Crystal, Symmetry, Case, Theory, Remark, Result
adsorbate-free W(110), -, "O atom (in C2H5O; bonded to C, and to W of the surface) of reacted Si(OEt)4 (split into C6H15O3Si (on W) and C2H5O (on W)), coverage 0.88 per nm²", r²SCAN ΔSCF on r²SCAN+rVV10 geometries, "its lab check passed, but had no case like this; other products may be lower", "O 1s binding energy (referenced to the Fermi level, calibrated to one measured line) 531.04 eV"
perovskite-type BaZrO₃, -, "(111) film at +2% biaxial strain, space group R-3c, pseudocubic axes a ≤ b ≤ c, single domain at 0 K and fixed strain", PBEsol, not checked against measurements, Tr(ε_static)/3 71.7; out-of-plane static κ 62.4; a-axis static dielectric constant 71.7; total (electronic + ionic) dielectric constant along b 71.7; c-axis static dielectric constant 71.8
adsorbate-free TiN(100) paired with non-crystalline SiO₂ bearing 4.1 OH per square nanometre, -, "initial uptake of MoOCl4 after the inhibitor (dimethylamino)trimethylsilane (100 Pa; a layer with a one-molecule gap in each cell wherever it stays), precursor at 10 Pa", transition-state theory on r²SCAN+rVV10 (no better than guessing on published processes), "this method missed its lab check on sticking probabilities; first steps on ideal surfaces, not a film's selectivity; one patch of a glass that a learned potential made; the slab has a lower form; this approach missed its lab check on selectivity", log10 of the uptake rate on TiN(100) over that on SiO₂ at 250 °C 7.3
amorphous In₂O₃ (a-In₂O₃), -, "In atom (neighbours O at 2.04, 2.06, 2.09 and 2.10 Å; nearest metal In at 3.29 Å; 2.84 Å from the defect) at interstitial H (charge +1; as a hydroxyl; nearest metals In at 2.7 Å, In at 2.8 Å, In at 3.1 Å, In at 3.2 Å and In at 3.2 Å)", r2SCAN, "such values missed their lab check, which had only other elements; a learned potential made the glass; includes a lasting rearrangement of the glass", QCC C_Q for In-115 -227 MHz; η (EFG) 0.55
diamond-cubic Ge, Fd-3m, "Bi on Ge's site, charge +1, no free-carrier scattering", PBEsol (partly with r²SCAN force constants) + T-matrix and Boltzmann transport, the same calculation in r2SCAN missed its lab check on dopants that give free carriers; the host's gap nearly or wholly closes in this functional, "κL at 300 K with 1 × 10¹⁷ defects/cm³ 49.8 W/(m K); phonon heat conductivity for 1 × 10¹⁸ defects per cubic centimetre at 300 K 49.1 W/(m K); lattice thermal conductivity (LTC) with 1 × 10^19 defects/cm^3 at T = 300 K 44.7 W/(m K); κL at 300 K with 1 × 10²⁰ defects/cm³ 31.1 W/(m K); kL (300 K, defect conc. 1e21 cm⁻³) 13.6 W/(m K)"
O-vacancy center near the interface of a nitrided SiO₂ gate dielectric on polar-oriented 4H-SiC, -, "0.4 Å into the amorphous SiO2 from interface 1, the Si face, (0001), of 4H-SiC against nitrided SiO2, total charge 0, reaction: Si-Si + H2 → Si-H + H-Si", HISS, one path at one site in one model; may include a change elsewhere in the stack; not checked against measurements, forward activation energy 1.98 eV; ETS − EFS 2.45 eV; reaction energy -0.47 eV
4H-SiC, "P6₃mc, No. 186", "silicon vacancy, 4H polytype, charge -1, spin 3/2, on the hexagonal site of Si, about C3v symmetry, nucleus: C with 4 Si at 1.88 to 1.90 Å, 2.96 Å from the atom with the most spin, mean of 3 alike", HSE06, -, A(¹³C) principal value (smallest in magnitude) 3.41 MHz; ¹³C hyperfine principal value A2 (intermediate in magnitude) 3.46 MHz; ¹³C hyperfine principal value Azz (largest in magnitude) 6.56 MHz; part of the ¹³C hyperfine constant a_iso due to core-electron spin polarization -0.94 MHz
clean molybdenum (110) surface, -, "reaction C6H17N2Si* + H2O → SiMe2(NMe2)2 + OH* at a full inhibitor layer of bis(dimethylamino)dimethylsilane (bound by SiMe2(NMe2)2 → SiC6H17N2* + ½ H2; 2.0 per nm²), 1.54 nm² cell, gas at 10 Pa", transition-state theory on rev-vdW-DF2//r²SCAN+rVV10, r2SCAN+rVV10 missed its lab check on layers' densities and losses; includes a rearrangement of the surface, "activation energy of the reaction from the adsorbed state, from the local Arrhenius slope at 250 °C 0.50 eV; lg(k/s⁻¹) for the reaction starting from the adsorbed state, 250 °C 8.4"
amorphous InGaZnO4 with 6.9 OH per nm², -, "surface Zn atom (bonded to 3 O, and to Cl of the adsorbate; 0.8 Å below the adsorbate-free surface's top heavy atom) beside intact adsorbed AlMe2Cl, coverage 0.86 per nm²", r²SCAN on r²SCAN+rVV10 geometries, "one small patch, and a learned potential made the glass; the surface is metastable, as it has a lower form; a bond of the surface opens", "Bader effective charge of zinc in the ground state 1.28 e; final-state Bader charge of Zn, including the core-hole charge 1.87 e"
unsupported 5-cation-layer ZrO₂ (210) slab cleaved from the antipolar Pbca phase, -, "indexed on a 10.1 × 5.3 × 5.1 Å cell, bare", one-shot HSE06 on r²SCAN+rVV10 orbitals and geometries, this method missed its lab check; the k-mesh can miss a band edge, "bulk-referenced ionization potential on the side with the higher vacuum level 7.12 eV; IP (bulk VBM, lower-vacuum-level side) 7.01 eV"
reaction Ir(Me-amd)* + H* → Ir* + HMe-amd* on Al/Ir-terminated IrAl(110), -, "HMe-amd: N,N'-dimethylacetamidine, Me-amd: N,N'-dimethylacetamidinate", r²SCAN+rVV10//rev-vdW-DF2, this method puts whole depositions too far uphill, reaction energy at infinite separation of the adsorbed species 0.72 eV
beta-Si3N4, P63/m, "P on Si's site next to P on Si's site, charge -2, atom: P with 4 N at 1.53 to 1.71 Å, part of the defect", r2SCAN, -, ground-state partial charge on phosphorus from Bader analysis 3.43 e
non-crystalline Al₂O₃, -, "one Ar atom, at one cell's lowest site, centred 2.48 Å from the nearest atom of the undisturbed glass, closest contact Ar to O 2.66 Å", rev-vdW-DF2 on r²SCAN+rVV10 geometries, not checked against measurements; a learned potential made the glass; bonds of the glass change; counted from a lower form of the glass, "dissolution energy (referenced to the free gas, negative if favorable) 1.46 eV"
diffusion of subsurface F toward the Si-terminated C54-TiSi₂(111) surface, -, "axes a < b < c, 1.5 F atoms/nm², from its most stable site up to 2.15 Å deep to that on the surface", RPBE + harmonic transition-state theory on rescaled rev-vdW-DF2 geometries and vibrations, "not checked against measurements; the clean surface is partly reconstructed; almost no barrier, so only a formal rate", decimal logarithm of the rate constant k in reciprocal seconds at 200 °C 12.6; decimal logarithm of the rate constant k in reciprocal seconds at 300 °C 12.7; decimal logarithm of the rate constant k in reciprocal seconds at 400 °C 12.7
adsorbate-free Ru(0001), -, "surface Ru atom (bonded to H and 9 Ru, and to Si of the adsorbate; 0.1 Å above the adsorbate-free surface's top heavy atom; one of 3 alike) beside reacted SiH4 (split into SiH (on Ru) and 3 × H (on Ru)), coverage 0.99 per nm²", r²SCAN on r²SCAN+rVV10 geometries, other products may be lower, "Bader effective charge of ruthenium in the ground state -0.19 e; final-state Bader charge of Ru, including the core-hole charge -0.47 e; spread of the Ru 3d5/2 initial-state shifts across like atoms (highest minus lowest) 0.08 eV"
amorphous gallium zinc oxide with an atomic Ga:Zn ratio of 5:1, -, "Zn atom (neighbours O at 1.90, 1.96, 1.97, 2.13 and 2.29 Å; nearest metal Ga at 3.16 Å), defect-free, quenched sample 2", HSE06 ΔSCF on r²SCAN geometries, not checked against measurements; a learned potential made the glass, ΔBE(Zn 2p) relative to the Zn mean in the defect-free film -0.46 eV